[DFT (r2SCAN)] amorphous B35Fe58W7 (remark: a learned potential made the glass): harmonic vibrational heat capacity per unit mass at 500 K = 0.465 J g⁻¹ K⁻¹, harmonic vibrational heat capacity per unit mass at 600 K = 0.477 J g⁻¹ K⁻¹